{"formula": "orthorhombic (Pca2_1) Hf₀.₅Zr₀.₅O₂(001) ferroelectric capacitor with W(110) electrodes at zero bias", "case": "8 cation planes thick, ordered alloy, bcc W strained to fit the film, abrupt single-domain model, polarization counted from cubic fluorite, with 1/2 N added for each outermost cation at its top interface, at the top electrode", "xc": "PBEsol on r²SCAN+rVV10 geometries", "remark": "the same calculation in r2SCAN+rVV10 missed its lab check; includes any change in the interface's bonding", "switching-induced shift of the electron injection barrier (P away from minus toward the electrode) [eV]": -0.05}
{"formula": "orthorhombic (Pca2_1) Hf₀.₅Zr₀.₅O₂(001) ferroelectric capacitor with Mo(110) electrodes at zero bias", "case": "8 cation planes thick, ordered alloy, bcc Mo strained to fit the film, abrupt single-domain model, polarization counted from cubic fluorite, with Ti in place of all the outermost cations at its top interface, at the top electrode", "xc": "RPBE on r²SCAN+rVV10 geometries", "remark": "the same calculation in r2SCAN+rVV10 missed its lab check; includes any change in the interface's bonding", "switching-induced shift of the electron injection barrier (P away from minus toward the electrode) [eV]": -0.64}
{"formula": "orthorhombic (Pca2_1) Hf₀.₅Zr₀.₅O₂(111) ferroelectric capacitor with Ru(0001) electrodes at zero bias", "case": "8 cation planes thick, ordered alloy, hcp Ru strained to fit the film, abrupt single-domain model, polarization counted from cubic fluorite", "xc": "LDA on r²SCAN+rVV10 geometries", "remark": "the same calculation in r2SCAN+rVV10 missed its lab check; includes any change in the interface's bonding", "switching-induced shift of the electron injection barrier (P away from minus toward the electrode) [eV]": -0.20}